{"compound": "Ru2Ni3Ag", "space_group": "P4/mmm", "method": "r2SCAN meta-GGA", "compression modulus [GPa]": 215}
{"compound": "Al2Ga3BP6", "space_group": "Pmm2", "method": "PET-MAD-S 1.6 (machine-learned potential)", "compression modulus [GPa]": 90}
{"compound": "Nb2AuC", "space_group": "P63/mmc", "method": "HSE06 hybrid DFT", "compression modulus [GPa]": 210}
{"compound": "Zr3Sc3Ru2Au4", "space_group": "I4/mmm", "method": "MACE-MPA-0 (machine-learned potential)", "compression modulus [GPa]": 120}
{"compound": "Mo2Mn3Si", "space_group": "R-3m", "method": "DFT (PBEsol)", "compression modulus [GPa]": 263}
{"compound": "Cd5HgSe2Te4", "space_group": "C2", "method": "DFT (PBEsol)", "compression modulus [GPa]": 44}
{"compound": "Ba2MgF6", "space_group": "I4/mmm", "method": "PBEsol+D3", "compression modulus [GPa]": 70}
{"compound": "Hf4ZnGaC2", "space_group": "P-6m2", "method": "DFT (PBEsol)", "compression modulus [GPa]": 141}
{"compound": "Hf4N4AtBr3", "space_group": "Fmm2", "method": "HSE06+D3(BJ)", "compression modulus [GPa]": 48}
{"compound": "FeCu2Ga4", "space_group": "I4/mmm", "method": "DFT (PBEsol)", "compression modulus [GPa]": 128}
{"compound": "Rb2AuBr", "space_group": "R-3m", "method": "SevenNet-l3i5 (machine-learned potential)", "compression modulus [GPa]": 10}
{"compound": "Ta2NiAl3", "space_group": "R-3m", "method": "PET-OMat-S (machine-learned potential)", "compression modulus [GPa]": 167}
{"compound": "Ta5V", "space_group": "Cmmm", "method": "DFT (PBEsol)", "compression modulus [GPa]": 205}
{"compound": "TiRuZnSn", "space_group": "I-4m2", "method": "PET-OMAD-S (machine-learned potential)", "compression modulus [GPa]": 153}
{"compound": "Cu2Ge3O8", "space_group": "C2/m", "method": "DFT (PBEsol)", "remark": "not the ground state", "compression modulus [GPa]": 151}
{"compound": "K2NaN9", "space_group": "C2/m", "method": "PET-OMat-S (machine-learned potential)", "compression modulus [GPa]": 19}
{"compound": "Sr2CaAl", "space_group": "P4/mmm", "method": "MACE-MPA-0 (machine-learned potential)", "compression modulus [GPa]": 22}
{"compound": "Co4PtNi", "space_group": "P6/mmm", "method": "DFT (PBEsol)", "compression modulus [GPa]": 240}
{"compound": "Y2PdSn3", "space_group": "Cm", "method": "MACE-MPA-0 (machine-learned potential)", "compression modulus [GPa]": 67}
{"compound": "HfTa2C2", "space_group": "Immm", "method": "DFT (PBEsol)", "compression modulus [GPa]": 230}
{"compound": "TiNb2Si2", "space_group": "P4/mbm", "method": "PET-MAD-S 1.6 (machine-learned potential)", "compression modulus [GPa]": 159}
{"compound": "RbNaCdSe2", "space_group": "I-4m2", "method": "PET-OMat-S (machine-learned potential)", "compression modulus [GPa]": 18}
{"compound": "NiPd4Al5", "space_group": "P4/mmm", "method": "PET-OMat-S (machine-learned potential)", "compression modulus [GPa]": 150}
{"compound": "BiCuOTe", "space_group": "P4/nmm", "method": "DFT (PBEsol)", "compression modulus [GPa]": 78}
{"compound": "Ag2HgSnSe4", "space_group": "I-42m", "method": "DFT-LDA", "compression modulus [GPa]": 59}
{"compound": "LiTlTiF6", "space_group": "P312", "method": "DFT (PBEsol)", "compression modulus [GPa]": 29}
{"compound": "La2Ir2Ni", "space_group": "Immm", "method": "DFT (PBEsol)", "compression modulus [GPa]": 125}
{"compound": "Ag2HgSbTe4", "space_group": "I-42m", "method": "PET-OMAD-S (machine-learned potential)", "compression modulus [GPa]": 40}
{"compound": "AgIn2SnBi", "space_group": "P3m1", "method": "DFT (PBEsol)", "compression modulus [GPa]": 52}
{"compound": "ScInC", "space_group": "R-3m", "method": "DFT (PBEsol)", "compression modulus [GPa]": 83}
{"compound": "MgYNO", "space_group": "P4/mmm", "method": "DFT (PBEsol)", "compression modulus [GPa]": 158}
{"compound": "MoPAs", "space_group": "C2/m", "method": "DFT (PBEsol)", "compression modulus [GPa]": 178}